We ran scalar-relativistic MP2 on the As + I system (two neutral atoms in free space) (lowest-energy state found, with respect to the isolated atoms) (remark: not checked against measurements) and found that its pair potential V(r) at r = 2.4 Å is -2.143 eV.

We ran scalar-relativistic r2SCAN on the Ar + Pt system (two neutral atoms in free space) (lowest-energy state found, with respect to the isolated atoms) (remark: not checked against measurements; lacks spin-orbit coupling, which matters here) and found that its pair potential V(r) at r = 1.6 Å is 8.357 eV, its pair potential V(r) at r = 1.8 Å is 2.681 eV, its pair potential V(r) at r = 2 Å is 0.730 eV, its pair potential V(r) at r = 2.2 Å is 0.252 eV, its pair potential V(r) at r = 2.4 Å is 0.250 eV and its pair potential V(r) at r = 2.6 Å is 0.055 eV.

When the Zn + Tl system (two neutral atoms in free space) (lowest-energy state found, with respect to the isolated atoms) is calculated with scalar-relativistic MP2 (remark: not checked against measurements; lacks spin-orbit coupling, which matters here), the pair potential V(r) at r = 1.1 Å is 129.7 eV, the pair potential V(r) at r = 1.2 Å is 82.35 eV, the pair potential V(r) at r = 1.3 Å is 52.78 eV, the pair potential V(r) at r = 1.4 Å is 34.20 eV, the pair potential V(r) at r = 1.5 Å is 22.28 eV and the pair potential V(r) at r = 1.6 Å is 14.47 eV.

When the Na + V system (two neutral atoms in free space) (lowest-energy state found, with respect to the isolated atoms) is calculated with scalar-relativistic CCSD(T) (remark: not checked against measurements), the pair potential V(r) at r = 1 Å is 57.74 eV, the pair potential V(r) at r = 1.1 Å is 37.37 eV, the pair potential V(r) at r = 1.2 Å is 24.00 eV, the pair potential V(r) at r = 1.3 Å is 15.50 eV, the pair potential V(r) at r = 1.4 Å is 10.17 eV and the pair potential V(r) at r = 1.5 Å is 6.827 eV.

When the H + Br system (two neutral atoms in free space) (lowest-energy state found, with respect to the isolated atoms) is calculated with scalar-relativistic PBE0 (remark: not checked against measurements), the pair potential V(r) at r = 0.25 Å is 448.0 eV, the pair potential V(r) at r = 0.3 Å is 295.5 eV, the pair potential V(r) at r = 0.35 Å is 205.8 eV, the pair potential V(r) at r = 0.4 Å is 149.3 eV, the pair potential V(r) at r = 0.45 Å is 111.1 eV and the pair potential V(r) at r = 0.5 Å is 83.82 eV.

When the B + I system (two neutral atoms in free space) (lowest-energy state found, with respect to the isolated atoms) is calculated with scalar-relativistic Hartree-Fock (remark: not checked against measurements), the pair potential V(r) at r = 1.8 Å is -0.929 eV and the pair potential V(r) at r = 2 Å is -2.039 eV.

When the He + Se system (two neutral atoms in free space) (lowest-energy state found, with respect to the isolated atoms) is calculated with scalar-relativistic r2SCAN (remark: not checked against measurements), the pair potential V(r) at r = 0.7 Å is 55.97 eV, the pair potential V(r) at r = 0.8 Å is 32.91 eV, the pair potential V(r) at r = 0.9 Å is 19.60 eV, the pair potential V(r) at r = 1 Å is 11.92 eV, the pair potential V(r) at r = 1.1 Å is 7.492 eV and the pair potential V(r) at r = 1.2 Å is 4.939 eV.

We ran scalar-relativistic MP2 on the H + Te system (two neutral atoms in free space) (lowest-energy state found, with respect to the isolated atoms) (remark: not checked against measurements) and found that its pair potential V(r) at r = 1.2 Å is 0.801 eV, its pair potential V(r) at r = 1.3 Å is -1.007 eV and its pair potential V(r) at r = 1.4 Å is -2.049 eV.

When the Cl + Re system (two neutral atoms in free space) (lowest-energy state found, with respect to the isolated atoms) is calculated with scalar-relativistic LDA (remark: not checked against measurements), the pair potential V(r) at r = 0.3 Å is 7413.3 eV, the pair potential V(r) at r = 0.35 Å is 4956.2 eV, the pair potential V(r) at r = 0.4 Å is 3424.8 eV, the pair potential V(r) at r = 0.45 Å is 2410.2 eV, the pair potential V(r) at r = 0.5 Å is 1728.8 eV and the pair potential V(r) at r = 0.6 Å is 950.7 eV.

We ran scalar-relativistic ωB97M-V on the Cu + Sb system (two neutral atoms in free space) (lowest-energy state found, with respect to the isolated atoms) (remark: not checked against measurements) and found that its pair potential V(r) at r = 0.3 Å is 9119.7 eV, its pair potential V(r) at r = 0.35 Å is 6122.1 eV, its pair potential V(r) at r = 0.4 Å is 4292.2 eV, its pair potential V(r) at r = 0.45 Å is 3069.9 eV, its pair potential V(r) at r = 0.5 Å is 2184.5 eV and its pair potential V(r) at r = 0.6 Å is 1172.0 eV.

When the Ba + Hf system (two neutral atoms in free space) (lowest-energy state found, with respect to the isolated atoms) is calculated with scalar-relativistic PBE0 (remark: not checked against measurements), the pair potential V(r) at r = 0.4 Å is 8512.1 eV, the pair potential V(r) at r = 0.45 Å is 5871.5 eV, the pair potential V(r) at r = 0.5 Å is 4187.8 eV, the pair potential V(r) at r = 0.6 Å is 2283.9 eV, the pair potential V(r) at r = 0.7 Å is 1304.1 eV and the pair potential V(r) at r = 0.8 Å is 773.9 eV.

We ran scalar-relativistic MP2 on an isolated pair of neutral Mo atoms (lowest electronic state found, relative to the separate atoms) (remark: not checked against measurements; less sure, as one determinant describes the pair poorly; far from CCSD(T), as second order isn't enough) and found that its pair potential V(r) at r = 1.4 Å is 13.66 eV, its pair potential V(r) at r = 1.5 Å is 3.257 eV, its pair potential V(r) at r = 1.6 Å is -3.754 eV and its pair potential V(r) at r = 1.8 Å is -9.808 eV.

When the Ca + Zr system (two neutral atoms in free space) (lowest-energy state found, with respect to the isolated atoms) is calculated with scalar-relativistic Hartree-Fock (remark: not checked against measurements), the pair potential V(r) at r = 2 Å is 4.466 eV, the pair potential V(r) at r = 2.2 Å is 2.525 eV, the pair potential V(r) at r = 2.4 Å is 1.356 eV and the pair potential V(r) at r = 2.6 Å is 0.652 eV.

We ran scalar-relativistic ωB97M-V on an isolated pair of neutral H and P atoms (lowest electronic state found, relative to the separate atoms) (remark: not checked against measurements) and found that its pair potential V(r) at r = 0.05 Å is 3137.1 eV, its pair potential V(r) at r = 0.07 Å is 2019.7 eV, its pair potential V(r) at r = 0.1 Å is 1217.4 eV, its pair potential V(r) at r = 0.125 Å is 861.5 eV, its pair potential V(r) at r = 0.15 Å is 636.8 eV and its pair potential V(r) at r = 0.2 Å is 382.2 eV.

We ran scalar-relativistic ωB97M-V on the Li + K system (two neutral atoms in free space) (lowest-energy state found, with respect to the isolated atoms) (remark: not checked against measurements) and found that its pair potential V(r) at r = 1.2 Å is 12.31 eV, its pair potential V(r) at r = 1.3 Å is 8.557 eV, its pair potential V(r) at r = 1.4 Å is 6.055 eV, its pair potential V(r) at r = 1.5 Å is 4.376 eV, its pair potential V(r) at r = 1.6 Å is 3.229 eV and its pair potential V(r) at r = 1.8 Å is 1.818 eV.

We ran scalar-relativistic PBE0 on the Kr + W system (two neutral atoms in free space) (lowest-energy state found, with respect to the isolated atoms) (remark: not checked against measurements) and found that its pair potential V(r) at r = 0.35 Å is 9066.7 eV, its pair potential V(r) at r = 0.4 Å is 6206.8 eV, its pair potential V(r) at r = 0.45 Å is 4381.3 eV, its pair potential V(r) at r = 0.5 Å is 3136.2 eV, its pair potential V(r) at r = 0.6 Å is 1642.3 eV and its pair potential V(r) at r = 0.7 Å is 925.1 eV.